Calculated properties

Q: What does r2SCAN meta-GGA give for the Al2Zr3(100) surface (No. 136) (terminated by 2 Zr, with 2 Al beneath and, on the other side, terminated by 2 Al, with Zr beneath)?
A: The average surface formation energy is 1.87 J/m² and the tensile surface stress averaged over both faces and all in-plane directions is 1.6 N/m.

Task: estimate the r2SCAN meta-GGA result for the (101) surface of BeZnGe2As4 (I-42m) (ending in half a plane of As over Ge and, on the other side, ending in half a plane of As over Zn).
Answer: average surface formation energy 1.02 J/m² and tensile surface stress averaged over both faces and all in-plane directions 1.8 N/m

Task: estimate the r2SCAN meta-GGA result for the (001) surface of Ca2MgRh4Ge3 (P-4m2) (ending in Ge over 2 Rh and, on the other side, ending in Ca over Rh).
Answer: average surface formation energy 1.31 J/m² and tensile surface stress averaged over both faces and all in-plane directions 1.1 N/m

Q: What does r2SCAN meta-GGA give for the GaV6Si(111) surface (No. 200) (terminated by 3 V, with Ga beneath and, on the other side, Si-terminated, with 3 V beneath)?
A: The average surface formation energy is 2.55 J/m² and the tensile surface stress averaged over both faces and all in-plane directions is 0.7 N/m.

Task: estimate the r2SCAN+U result for the (110) surface of Li3TiF6 (C2/c) (ending in F (out of 4 F) over Li and, on the other side, ending in 3 F (out of 4 F) over 2 F).
Answer: average surface formation energy 0.67 J/m², occupied surface-state energy referenced to the valence band top 0.44 eV, lowest empty surface level below the bottom of the conduction band 0.33 eV and tensile surface stress averaged over both faces and all in-plane directions 0.2 N/m

Q: What does r2SCAN meta-GGA give for the skutterudite Ru4SrSb12(211) surface (Sb-terminated, with Sb and SrRu2 beneath and, on the other side, Sb-terminated, with Sb and Sb beneath)?
A: The average surface formation energy is 1.08 J/m² and the tensile surface stress averaged over both faces and all in-plane directions is 0.5 N/m.

Task: estimate the r2SCAN meta-GGA result for the Ga2ZrHf3(111) surface (No. 42) (Hf-terminated, with Ga, Hf and Hf beneath and, on the other side, Zr-terminated, with Ga beneath).
Answer: average surface formation energy 1.93 J/m² and tensile surface stress averaged over both faces and all in-plane directions 2.1 N/m

Q: What does r2SCAN meta-GGA give for the (001) surface of YPd2GeSi (I4mm) (ending in Y over Si and, on the other side, ending in Ge over 2 Pd)?
A: The average surface formation energy is 1.53 J/m² and the tensile surface stress averaged over both faces and all in-plane directions is 0.6 N/m.

Task: estimate the r2SCAN meta-GGA result for the Pd2SmGe2(001) surface (No. 139) (Sm-terminated, with Ge beneath and, on the other side, Ge-terminated, with 2 Pd beneath).
Answer: average surface formation energy 1.37 J/m² and tensile surface stress averaged over both faces and all in-plane directions 0.4 N/m

Q: What does r2SCAN meta-GGA give for the GaZn3Ti4(001) surface (No. 47) (TiGa-terminated, with TiZn beneath and, on the other side, TiZn-terminated, with TiZn and TiZn beneath)?
A: The average surface formation energy is 1.75 J/m² and the tensile surface stress averaged over both faces and all in-plane directions is 2.1 N/m.

Task: estimate the r2SCAN meta-GGA result for the (110) surface of Li23Sr6 (Fm-3m) (ending in half a plane of Li over 2 Sr and, on the other side, ending in half a plane of Li over Li11Sr2).
Answer: average surface formation energy 0.46 J/m² and tensile surface stress averaged over both faces and all in-plane directions 0.1 N/m

Q: What does r2SCAN meta-GGA give for the SnNiY(0001) surface (No. 189) (Y3Ni-terminated, with Ni2Sn3 beneath and, on the other side, Ni2Sn3-terminated, with Y3Ni beneath)?
A: The average surface formation energy is 1.55 J/m² and the tensile surface stress averaged over both faces and all in-plane directions is 0.4 N/m.

Task: estimate the r2SCAN meta-GGA result for the Cu6BaAs2(101) surface (No. 123) (terminated by half a layer of As, with Cu beneath).
Answer: average surface formation energy 0.99 J/m² and tensile surface stress averaged over both faces and all in-plane directions 0.9 N/m

Task: estimate the r2SCAN meta-GGA result for the Mn2SmSi2(001) surface (No. 139) (Sm-terminated, with Si beneath and, on the other side, Si-terminated, with 2 Mn beneath).
Answer: average surface formation energy 1.74 J/m² and tensile surface stress averaged over both faces and all in-plane directions 0.3 N/m

Task: estimate the r2SCAN meta-GGA result for the MnSc6Sb2(11-20) surface (No. 189) (Sc-terminated, with 2 Sc beneath and, on the other side, terminated by 2 Sc, with MnSb2 beneath).
Answer: average surface formation energy 1.12 J/m² and tensile surface stress averaged over both faces and all in-plane directions 0.9 N/m

Task: estimate the r2SCAN meta-GGA result for the IrNdSi(110) surface (No. 198) (terminated by 2 Nd, with IrNdSi beneath and, on the other side, IrNdSi-terminated, with Ir beneath).
Answer: average surface formation energy 1.59 J/m² and tensile surface stress averaged over both faces and all in-plane directions 1.0 N/m

Q: What does r2SCAN meta-GGA give for the SnCr3N(001) surface (No. 115) (Cr-terminated, with N beneath and, on the other side, CrSn-terminated, with Cr beneath)?
A: The average surface formation energy is 1.22 J/m² and the tensile surface stress averaged over both faces and all in-plane directions is 3.2 N/m.

Q: What does r2SCAN meta-GGA give for the Pd6NbMg(101) surface (No. 123) (terminated by 2 Pd, with NbPd beneath and, on the other side, MgPd-terminated, with 2 Pd beneath)?
A: The average surface formation energy is 1.96 J/m² and the tensile surface stress averaged over both faces and all in-plane directions is 1.6 N/m.

Task: estimate the r2SCAN+rVV10 result for the (11-1) surface of Cu2SiTe3 (Cc) (ending in 2 Cu over Te and, on the other side, ending in 2 Te over CuSi).
Answer: average surface formation energy 0.59 J/m² and tensile surface stress averaged over both faces and all in-plane directions 0.5 N/m

Task: estimate the r2SCAN meta-GGA result for the CrMnCuO4(110) surface (No. 74) (MnCrO2-terminated, with 2 O beneath and, on the other side, Cu-terminated, with 2 O beneath).
Answer: average surface formation energy 1.20 J/m² and tensile surface stress averaged over both faces and all in-plane directions -0.8 N/m

Task: estimate the r2SCAN meta-GGA result for the Sc4O(110) surface (No. 64) (terminated by 2 Sc, with 2 Sc beneath and, on the other side, O-terminated, with 2 Sc beneath).
Answer: average surface formation energy 1.42 J/m² and tensile surface stress averaged over both faces and all in-plane directions 0.0 N/m

Q: What does r2SCAN+U give for the 4H-Mn2SrBaO6(10-11) surface (terminated by BaO2 (out of BaO3), with Sr beneath and, on the other side, terminated by O (out of BaO3), with Sr beneath)?
A: The average surface formation energy is 1.16 J/m², the occupied surface-state energy referenced to the valence band top is 0.22 eV, the lowest empty surface level below the bottom of the conduction band is 0.52 eV and the tensile surface stress averaged over both faces and all in-plane directions is 0.3 N/m.

Q: What does r2SCAN meta-GGA give for the (210) surface of Sr6HfO8 (Fm-3m) (ending in Sr2O2 (out of Sr4O2) over O and, on the other side, ending in O over 2 Sr (out of Sr4O2) and O)?
A: The average surface formation energy is 1.09 J/m², the occupied surface-state energy referenced to the valence band top is 0.90 eV, the lowest empty surface level below the bottom of the conduction band is 0.85 eV and the tensile surface stress averaged over both faces and all in-plane directions is 0.4 N/m.

Q: What does r2SCAN meta-GGA give for the AuCu4Tb(111) surface (No. 216) (Au-terminated, with Cu beneath and, on the other side, terminated by 3 Cu, with Tb beneath)?
A: The average surface formation energy is 1.52 J/m² and the tensile surface stress averaged over both faces and all in-plane directions is 0.8 N/m.